{"compound": "RbK3Mo2O8", "space_group": "P-3m1", "method": "r²SCAN", "effective mass of electrons [mₑ]": 4.10}
{"compound": "RbCr₃S₃", "space_group": "No. 176", "method": "r²SCAN", "net magnetic moment μ [μB/atom]": 0.0}
{"compound": "Li₅AlS₄", "space_group": "No. 59", "method": "r²SCAN", "formation enthalpy [eV atom⁻¹]": -1.5}
{"compound": "Sr₂Mg₁₅In₂", "space_group": "No. 166", "method": "r²SCAN", "first-neighbor distance r(Mg–Mg) [Å]": 3.01, "first-neighbor distance r(In–In) [Å]": 3.03, "dNN(Sr–In) [Å]": 3.59}
{"compound": "La₃Pd₂Sn₃", "space_group": "No. 63", "method": "r²SCAN", "average net Bader charge per La atom [e]": 1.46, "average net Bader charge per Pd atom [e]": -1.07, "average net Bader charge per Sn atom [e]": -0.75}
{"compound": "Mg17PdZn11", "space_group": "Cm", "method": "r²SCAN", "dNN(Pd–Zn) [Å]": 2.58, "first-neighbor distance r(Zn–Zn) [Å]": 2.58, "dNN(Mg–Pd) [Å]": 2.77, "dNN(Mg–Zn) [Å]": 2.78, "first-neighbor distance r(Mg–Mg) [Å]": 2.92}
{"compound": "Sr₂Co₂GaC", "space_group": "No. 71", "method": "r²SCAN", "Co 3d orbital occupancy per atom": 7.9, "mean energy of the filled cobalt 3d states measured from the Fermi level [eV]": -1.94, "Ga 4s orbital occupancy per atom": 1.5, "mean energy of the filled gallium 4s states measured from the Fermi level [eV]": -6.50, "Ga 4p orbital occupancy per atom": 2.8, "mean energy of the filled gallium 4p states measured from the Fermi level [eV]": -2.08}
{"compound": "CuZnNiF₆", "space_group": "No. 102", "method": "r2SCAN+U", "Cu 3d orbital occupancy per atom": 9.1, "DOS-weighted average of E − E_VBM over occupied Cu 3d states [eV]": -3.16, "Zn 3d orbital occupancy per atom": 10, "DOS-weighted average of E − E_VBM over occupied Zn 3d states [eV]": -3.47, "Ni 3d orbital occupancy per atom": 8.1, "DOS-weighted average of E − E_VBM over occupied Ni 3d states [eV]": -1.94}
{"compound": "Ba₂Ag₂S₃", "space_group": "No. 12", "method": "r2SCAN+rVV10 shifted to the HSE06 gap", "theoretical energy difference ΔE (absorption onset minus band gap) [eV]": 0.18, "direct optical absorption onset E_onset at 10 μm⁻¹ [eV]": 3.08, "α_dir(589 nm) [per μm]": 0.00, "ideal solar cell efficiency η (thickness L = 0.5 μm, direct absorption) [%]": 14.5}
{"compound": "Ta₄Cr₃Fe", "space_group": "No. 47", "method": "r²SCAN", "(ρλ)_max (worst transport axis) [×10⁻¹⁶ Ω m²]": 14.1, "current spin polarisation P [%]": -5}
{"compound": "C18H16FNO2S2", "space_group": "P-1", "method": "r2SCAN with spin–orbit coupling", "energy separation of the spin-split valence bands [meV]": 0.00, "linear spin-splitting coefficient for holes [eV Å]": 0.00, "energy separation of the spin-split conduction bands [meV]": 0.00, "spin-splitting coefficient α for conduction electrons [eV Å]": 0.00}
{"compound": "La₂AgAl₄Ge₃", "space_group": "No. 115", "method": "r²SCAN", "perceptual lightness L*": 81, "CIE 1976 a* coordinate": 2, "b* (CIELAB color)": 3, "C*": 4}
{"compound": "C₁₅H₁₁Cl₂NO₄", "space_group": "No. 2", "method": "r2SCAN+rVV10", "effective mass of electrons [mₑ]": 22.00}
{"compound": "CoAl₃", "space_group": "No. 63", "method": "r²SCAN", "formation enthalpy [eV atom⁻¹]": -0.3, "experiment": "CoAl3 (phase not stated): formation enthalpy = -36.4 kcal/mol (298 K)"}
{"compound": "Y₅Rh₄Cu", "space_group": "No. 123", "method": "r²SCAN", "volume [Å³/atom]": 20}
{"compound": "Cu₂HgI₃Br", "space_group": "No. 8", "method": "r2SCAN+rVV10", "dNN(Cu–Br) [Å]": 2.46, "dNN(Cu–I) [Å]": 2.59, "dNN(Hg–Br) [Å]": 2.74}